First-principles data

We ran PBE+D3(BJ) on MoS<sub>4</sub>V (space group P-6m2, no. 187) (-1.6% equibiaxial strain in (0001)) and found that its strain normal to the (0001) plane is 0.609 %.
When AgBr<sub>2</sub>In (space group P-3m1, no. 164) (+1.5% equibiaxial strain in (0001)) is calculated with DFT-PBE, the strain normal to the (0001) plane is -1.642 %.
We ran PBE+D3(BJ) on ordered SnS<sub>1.25</sub>Se<sub>0.75</sub> (space group P3m1, no. 156) (+3% equibiaxial strain in (0001)) and found that its strain normal to the (0001) plane is -2.720 %.
We ran DFT-PBE on CoMnSe<sub>2</sub>Zr<sub>2</sub> (space group R3m, no. 160) (-3% equibiaxial strain in (0001)) and found that its strain normal to the (0001) plane is 3.451 %.
We ran DFT-PBEsol on N<sub>2</sub>SiZn (space group P3m1, no. 156) (+3.6% equibiaxial strain in (0001)) and found that its strain normal to the (0001) plane is -1.608 %.
When MoN<sub>2</sub>V (space group P-3m1, no. 164) (+1.5% equibiaxial strain in (0001)) is calculated with DFT-PBEsol, the strain normal to the (0001) plane is -0.709 %.
When Fe<sub>3</sub>Mn<sub>3</sub>Sn<sub>2</sub> (space group P-6m2, no. 187) (-1.5% equibiaxial strain in (0001)) is calculated with DFT-PBE, the strain normal to the (0001) plane is 0.944 %.
When C<sub>8</sub>PbSi<sub>7</sub> (space group R3m, no. 160) (-1% equibiaxial strain in (0001)) is calculated with DFT-PBEsol, the strain normal to the (0001) plane is 0.257 %.
When CdI2-type MgI2 (space group P-3m1) (+2% biaxial strain in the (0001) plane) is calculated with PBE+D3(BJ), the strain normal to the (0001) plane is -1.138 %.
When Al<sub>3</sub>C<sub>5</sub>Zr<sub>3</sub> (space group P6<sub>3</sub>/mmc, no. 194) (+1% equibiaxial strain in (0001)) is calculated with DFT (r2SCAN), the strain normal to the (0001) plane is -0.489 %.
We ran DFT-PBE on wurtzite GaP (space group P63mc) (+3% biaxial strain in the (0001) plane) and found that its strain normal to the (0001) plane is -0.946 %.
We ran PBE+D3(BJ) on S<sub>2</sub>W (space group P6<sub>3</sub>/mmc, no. 194) (-0.5% equibiaxial strain in (0001)) and found that its strain normal to the (0001) plane is 0.166 %.
When wurtzite BP (-1% equibiaxial strain in (0001)) is calculated with DFT-PBE, the strain normal to the (0001) plane is 0.110 %.
When In2CS (space group P3m1) (+1% biaxial strain in the (0001) plane) is calculated with DFT-PBEsol, the strain normal to the (0001) plane is -0.480 %.
We ran DFT-PBEsol on Ga6AsN5 (space group P31m) (+1.2% biaxial strain in the (0001) plane) and found that its strain normal to the (0001) plane is -0.585 %.
We ran DFT-PBE on BHfNTi (space group R3m, no. 160) (-1% equibiaxial strain in (0001)) and found that its strain normal to the (0001) plane is 0.670 %.
We ran rev-vdW-DF2 on h-BN (space group P63/mmc) (-1.5% biaxial strain in the (0001) plane) and found that its strain normal to the (0001) plane is -0.307 %.
We ran DFT-PBE on AlAsAuI (space group R3m, no. 160) (+1.6% equibiaxial strain in (0001)) and found that its strain normal to the (0001) plane is -1.052 %.
We ran DFT-PBEsol on Mo<sub>6</sub>W (space group R-3, no. 148) (-2% equibiaxial strain in (0001)) and found that its strain normal to the (0001) plane is 2.143 %.
When CHfSiTi (space group R3m, no. 160) (+1.5% equibiaxial strain in (0001)) is calculated with DFT (r2SCAN), the strain normal to the (0001) plane is -1.473 %.
When ordered Ga<sub>1.5</sub>Al<sub>0.5</sub>O<sub>3</sub> (space group R3, no. 146) (-3% equibiaxial strain in (0001)) is calculated with DFT-PBE, the strain normal to the (0001) plane is 2.026 %.
When SSeW (space group P-3m1, no. 164) (-2% equibiaxial strain in (0001)) is calculated with PBE+D3(BJ), the strain normal to the (0001) plane is 0.709 %.
We ran DFT-PBE on AlC<sub>2</sub>Ta<sub>3</sub> MAX phase (-1.5% equibiaxial strain in (0001)) and found that its strain normal to the (0001) plane is 0.965 %.
We ran DFT-PBEsol on CoNiPt<sub>2</sub> (space group P3m1, no. 156) (-1.5% equibiaxial strain in (0001)) and found that its strain normal to the (0001) plane is 1.291 %.